Relaxed structures from a DFT study of the reaction CH3OH* → CH2OH* + H* on Mo(110) precovered with 1.8 CH2CHCHCH2 per nm²

They can include metastable forms and reference structures, such as a clean host or a free molecule. Learned potentials proposed many of the starting structures, and made any amorphous part.

A slab (C8H12Mo64), relaxed in rev-vdW-DF2 with the first 32 atoms held:
84
Lattice="10.9074 0 0 -3.6358 10.2836 0 0 0 25" pbc="T T F"
Mo 0 0 6
Mo 2.727 0 6
Mo 5.454 0 6
Mo 8.181 0 6
Mo -0.909 2.571 6
Mo 1.818 2.571 6
Mo 4.545 2.571 6
Mo 7.272 2.571 6
Mo -1.818 5.142 6
Mo 0.909 5.142 6
Mo 3.636 5.142 6
Mo 6.363 5.142 6
Mo -2.727 7.713 6
Mo 0 7.713 6
Mo 2.727 7.713 6
Mo 5.454 7.713 6
Mo 0.909 1.285 8.226
Mo 3.636 1.285 8.226
Mo 6.363 1.285 8.226
Mo 9.089 1.285 8.226
Mo 0 3.856 8.226
Mo 2.727 3.856 8.226
Mo 5.454 3.856 8.226
Mo 8.181 3.856 8.226
Mo -0.909 6.427 8.226
Mo 1.818 6.427 8.226
Mo 4.545 6.427 8.226
Mo 7.272 6.427 8.226
Mo -1.818 8.998 8.226
Mo 0.909 8.998 8.226
Mo 3.636 8.998 8.226
Mo 6.363 8.998 8.226
Mo 5.438 0.001 10.449
Mo -2.692 7.719 10.443
Mo 2.753 7.733 10.443
Mo 0 0.001 10.47
Mo 2.732 0.004 10.452
Mo 8.177 0.004 10.483
Mo 1.812 2.571 10.462
Mo 4.505 2.568 10.458
Mo 7.249 2.566 10.456
Mo 9.963 2.573 10.476
Mo 0.918 5.124 10.468
Mo 6.382 5.142 10.458
Mo -1.816 5.158 10.453
Mo 3.635 5.157 10.465
Mo 0.025 7.704 10.48
Mo 5.478 7.704 10.477
Mo 0.931 1.235 12.585
Mo 3.617 1.266 12.593
Mo 6.371 1.287 12.631
Mo 9.109 1.27 12.635
Mo -0.023 3.827 12.594
Mo 5.343 3.865 12.559
Mo -0.923 6.418 12.642
Mo -1.82 8.968 12.593
Mo 0.859 9.015 12.627
Mo 3.689 8.99 12.585
Mo 6.35 9.029 12.618
Mo 8.14 3.814 12.709
Mo 7.253 6.406 12.66
Mo 1.84 6.453 12.678
Mo 4.614 6.473 12.674
Mo 2.638 3.881 12.752
C 7.784 2.246 14.427
C 6.591 4.42 14.439
H 5.635 3.761 14.528
H 6.787 1.714 14.643
C 1.284 3.859 14.604
C 6.287 5.866 14.618
C 0.854 6.361 14.591
C 1.437 7.712 14.572
H 0.158 3.761 14.708
C 1.765 5.228 14.772
H -0.234 6.238 14.847
H 0.674 8.511 14.777
H 8.581 1.66 14.938
C 7.75 3.664 14.854
H 5.218 6.027 14.913
H 1.73 3.085 15.239
H 2.342 7.88 15.171
H 6.909 6.435 15.33
H 2.639 5.393 15.413
H 8.472 4.053 15.576
